Within DFT (LDA), NbW$_3$S$_8$ (niobium tungsten sulfide) (P$\bar{6}$m2) (+2.4% biaxial strain in the (0001) plane) (remark: doubtful: the average over energy may be far from the value at the Fermi level itself, and can even change the other way) is found to have a DOS within ~0.4 eV of E$_F$ of 0.193 states/eV per atom.
Within PET-OMAD-S (machine-learned potential), PbGe$_{11}$ (lead germanide) (P3m1) is found to have an E$_{form}$ of 0.08 eV/atom.
Ge$_2$SeTe (P4/mmm) was studied in DFT (LDA), where its C$_{44}$ equals 31.42 GPa, its ν$_{VRH}$ equals 0.188, its longitudinal sound velocity v$_l$ (polycrystalline) equals 4.556 km s⁻¹, its polycrystalline transverse sound velocity equals 2.824 km s⁻¹ and its θ$_D$^el equals 324.5 K.
Within optB88-vdW, MgSn$_3$O$_4$ (magnesium tin oxide) (P4mm) is found to have a hole effective mass (harmonic mean over directions) of 1.130 m_e.
Within HSE06@PBE, In$_4$AlGa$_3$P$_6$As$_2$ (Pm) (-0.8% biaxial strain in the (001) plane) is found to have a computed energy band gap of 0.86 eV.
SnSeO$_5$ (Pnma) was studied in DFT-PBE, where its minimum optical phonon frequency ω$_{min}$ at the Γ point (imaginary modes negative) equals -189.4 1/cm.
BaCr2P4O14 (P-1) was studied in DFT (r2SCAN), where its largest single-site spin moment (m$_{max}$) equals 2.870 μ_B.
Within DFT-PBE, the Pr-Y-Al compound PrYAl$_4$ (F$\bar{4}$3m) (+2% biaxial strain in the (001) plane) is found to have a volume per atom of 21.6 Å3/atom.
Within DFT-PBEsol, beta1-trinickel silicide (remark: doubtful) is found to have a DOS within ~0.2 eV of E$_F$ of 0.476 states/eV per atom.
In$_4$Se$_3$S (P$\bar{3}$m1) (P-3m1 order with 0% unlike pairs) was studied in PET-OMAD-S+D3(BJ) (machine-learned potential), where its volume per atom equals 26.8 Å3/atom.
Within PBE+D3(BJ), K$_5$AuO$_2$I$_2$ (Pbam) (at 4 GPa) is found to have a computed minimum direct band gap of 2.590 eV.
wurtzite mercury selenide was studied in DFT-PBE, where its bulk modulus B$_0$ equals 42 GPa. Measurements on HgSe (F-43m) find a bulk modulus of 48.3 GPa.
HfCoPt2Si4 (Pm) was studied in DFT-PBEsol, where its computed energy band gap equals 0.00 eV.
Within B3LYP, Tl$_3$AsS$_3$ (R3m) (+4.5% shear strain between [0001] and [11-20]) is found to have a computed minimum direct band gap of 1.848 eV.
Within PW91, a freestanding sheet of SnZrTiS$_6$ (tin zirconium titanium sulfide) is found to have a computed minimum direct band gap of 0.834 eV.
Within DFT-PBEsol, HfPtS$_2$Se$_2$ (Pm) (-3% uniaxial strain along [010], other dimensions held) is found to have a computed energy band gap of 0.19 eV.
tetragonal perovskite PbVO$_3$ (no spin) was studied in DFT (LDA) (remark: doubtful: it includes the strain energy of another functional's geometry), where its total energy referenced to the ferromagnetically initialised calculation equals -296.7 meV per V atom.
Cs$_4$LiAgV$_2$O$_8$ (Cm) (+1.5% uniaxial strain along [100]) was studied in DFT-PBEsol, where its lattice constant a equals 12.55 angstrom, its b-axis length equals 5.992 angstrom, its c equals 8.263 angstrom, its theoretical density equals 4.683 g/cm3, its nearest-neighbor distance averaged over all atoms equals 2.083 angstrom and its smallest first-neighbour distance of lithium equals 1.934 angstrom.
Within r2SCAN+D3(BJ), Hf3TiSe8 (Pmm2) (remark: doubtful: it relaxed to a cell whose proportions differ from the given one's by over 8%) is found to have an E$_{form}$ of -1.34 eV/atom.
CoTiF$_6$ (cobalt titanium fluoride) (Fm$\bar{3}$m) (-4.5% biaxial strain in the (001) plane, other dimensions held) was studied in DFT (r2SCAN) (remark: not the ground state), where its nearest-neighbor distance averaged over all atoms equals 1.835 angstrom, its smallest first-neighbour distance of titanium equals 1.821 angstrom and its longest Ti bond length in the first coordination shell equals 1.851 angstrom.
Within LAK, TiVC2 (R-3m) is found to have an E$_{form}$ of -0.75 eV/atom.
Within optB88-vdW, NbP (niobium phosphide) (I4$_1$md) (-3% biaxial strain in the (001) plane) is found to have a strain energy of 33.17 meV/atom and an avg. in-plane stress (+ = tension) of -11.22 GPa.
Within DFT (r2SCAN), Co$_3$PdGe$_4$ (cobalt palladium germanide) (Pm) is found to have a volume per atom of 13.7 Å3/atom.
Ga5N2Sb2As (C2) was studied in PET-MAD-S 1.6 (machine-learned potential), where its volume per atom equals 19.2 Å3/atom.